First-principles data

Within DFT (PBE), full-Heusler Co$_2$FeAl (+1.5% strain along the [001] axis, no transverse cell relaxation) (remark: doubtful) is found to have a near-Fermi-level density of states (DOS, window half-width ≈ 0.2 eV) of 0.257 states/eV per atom and a spin polarisation in the vicinity of the Fermi level of 70.34 %.
Within LAK, tetragonal Hf$_4$CN$_2$ in I$\bar{4}$m2 ((100) biaxial strain, ε = -2.4%) is found to have a near-Fermi-level density of states (DOS, window half-width ≈ 0.2 eV) of 0.421 states/eV per atom.
Within DFT (r2SCAN), orthorhombic ordered Hf$_{0.5}$Zr$_{0.5}$TaSi$_2$ in Pmm2 ((001) biaxial strain, ε$_∥$ = +2%, ε$_⊥$ = 0) is found to have a near-Fermi-level density of states (DOS, window half-width ≈ 0.2 eV) of 0.398 states/eV per atom and an average in-plane stress (tensile positive) of 6.775 GPa.
Cr2Mn2C in P4/mmm was studied in DFT (PBE), where its near-Fermi-level density of states (DOS, window half-width ≈ 0.2 eV) equals 1.153 states/eV per atom.
rhombohedral CrMoN$_2$ in R$\bar{3}$m was studied in DFT (PBE) (remark: not the ground state), where its near-Fermi-level density of states (DOS, window half-width ≈ 0.2 eV) equals 0.577 states/eV per atom, its mean carrier speed at the Fermi energy equals 3.830 10⁵ m/s, its spin polarisation in the vicinity of the Fermi level equals 39.67 % and its max. atomic spin moment m$_s$ equals 2.315 μB.
Within DFT (PBE), orthorhombic IrCuAl in Pmmm is found to have a near-Fermi-level density of states (DOS, window half-width ≈ 0.2 eV) of 0.671 states/eV per atom.
rhombohedral Y$_3$AlN$_4$ in R$\bar{3}$m (using the Sc$_3$AlN$_4$ cell parameters) was studied in DFT (PBEsol) (remark: doubtful), where its near-Fermi-level density of states (DOS, window half-width ≈ 0.2 eV) equals 0.027 states/eV per atom.
Within DFT (r2SCAN), NbReS4 in P-6m2 is found to have a near-Fermi-level density of states (DOS, window half-width ≈ 0.2 eV) of 0.710 states/eV per atom.
Within GFN1-xTB (tight binding), 3R-NbS2 in R3m is found to have a near-Fermi-level density of states (DOS, window half-width ≈ 0.2 eV) of 1.400 states/eV per atom and a mean carrier speed at the Fermi energy of 1.159 10⁵ m/s.
Ta2Ru2IrCo3 in C2/m was studied in DFT (PBE), where its near-Fermi-level density of states (DOS, window half-width ≈ 0.2 eV) equals 0.958 states/eV per atom.
Within DFT (PBE), CsCl-type lithium auride in Pm$\bar{3}$m is found to have a near-Fermi-level density of states (DOS, window half-width ≈ 0.2 eV) of 0.240 states/eV per atom, an elastic tensor component C$_{11}$ of 57.63 GPa, an elastic tensor component C$_{12}$ of 58.91 GPa, an elastic tensor component C$_{44}$ of 39.42 GPa, a Hill-averaged shear modulus G$_H$ of 11.77 GPa and a modulus of elasticity (Hill average) of 33.08 GPa.
In experiments on AuCd (Pm-3m), the C11 is 90.3 GPa (bcc, ordered, single crystal), the C12 is 82.9 GPa (bcc, ordered, single crystal) and the C44 is 43.9 GPa (bcc, ordered, single crystal). beta-AuCd was studied in DFT (r2SCAN), where its near-Fermi-level density of states (DOS, window half-width ≈ 0.2 eV) equals 0.235 states/eV per atom, its mean carrier speed at the Fermi energy equals 15.83 10⁵ m/s, its elastic tensor component C$_{11}$ equals 105.2 GPa, its elastic tensor component C$_{12}$ equals 105.0 GPa and its elastic tensor component C$_{44}$ equals 42.94 GPa.
KRbCr2O3 in R-3m was studied in vdW-DF-C09, where its near-Fermi-level density of states (DOS, window half-width ≈ 0.2 eV) equals 0.754 states/eV per atom, its spin polarisation in the vicinity of the Fermi level equals 55.78 % and its max. atomic spin moment m$_s$ equals 3.186 μB.
Within DFT (LDA), cubic MnCrGa$_2$ in Fm$\bar{3}$m (+2.25% [110]/[001] shear strain) (remark: doubtful) is found to have a near-Fermi-level density of states (DOS, window half-width ≈ 0.2 eV) of 0.734 states/eV per atom.
Within DFT (PBE), trigonal NbWS$_2$Te$_2$ in P3m1 (+1% strain along the [1$\bar{1}$00] axis, no transverse cell relaxation) is found to have a near-Fermi-level density of states (DOS, window half-width ≈ 0.2 eV) of 0.629 states/eV per atom.
Within r2SCAN+rVV10, trigonal CuSnAl$_2$S$_5$ in P3m1 (pressure: 8 GPa) is found to have a near-Fermi-level density of states (DOS, window half-width ≈ 0.2 eV) of 0.311 states/eV per atom.